DFT results

## Mg2SiO4 in Fd-3m, No. 227, uniaxial strain ∥ [001]: +2%
PBEsol results
calculated density: 3.511 g/cm^3
average nearest-neighbor distance: 1.785 Å
shortest O–neighbor distance in the first coordination shell: 1.676 Å
longest O–neighbour distance in the first coordination sphere: 1.676 Å
mean transverse normal strain: -0.485 %
expt.: unstrained Mg2SiO4 (ringwoodite (γ), Fd-3m): density = 3.559 g/cm³ (single crystal)

## NiFe in Pm-3m, No. 221
LDA results
net magnetization: 1.71 μB per atom
expt.: Fe0.5Ni0.5 (alloy, Fm-3m): saturation moment per atom = 1.56 μB (single crystal, 300 K, disordered, volume magnetization)